Simulation summary

formula; functional; remark; log10 of the forward rate constant in s⁻¹ (200 °C); log10 of the forward rate constant in s⁻¹ (300 °C); log10 of the forward rate constant in s⁻¹ (400 °C); log10 of the backward rate constant in s⁻¹ (300 °C, per site at unit coverages)
surface reaction MoO(N(CH3)2)(ads) → MoO(ads) + N(CH3)2(ads) on Mo(110); harmonic transition-state theory on RPBE//rev-vdW-DF2; no saddle, as the path falls straight to the products; 5.8; 7.0; 7.8; 10.3
the reaction CH3C(C)C(C)(CH3)O* → CH3C(C)C(CH3)O* + C* on Ru(0001); harmonic transition-state theory on rev-vdW-DF2; this method missed its lab check on barriers; 5.7; 7.1; 8.1; 1.1
Cl-transfer step from adsorbed RhCl2 to the Rh(111) surface, RhCl2* → RhCl* + Cl*; harmonic transition-state theory on optB88-vdW//rev-vdW-DF2; the same calculation in rev-vdW-DF2 missed its lab check on barriers; 9.3; 9.9; 10.3; 11.6
TiF3_ads → TiF2_ads + F_ads on silicon-terminated TiSi2(111) with the C54 structure; harmonic transition-state theory on r²SCAN+rVV10//rev-vdW-DF2; "the same calculation in rev-vdW-DF2 missed its lab check on barriers; the saddle has no imaginary mode on a rigid slab"; 6.0; 7.1; 7.9; 10.0